Calculated properties

compound, space group, system, functional, energy relative to the unstrained cell [meV/atom], "uniaxial stress, positive in tension [GPa]"
GeO₆PbSe, P312, [0001] axis strained uniaxially by -1.5%, N12, 1.416, -1.868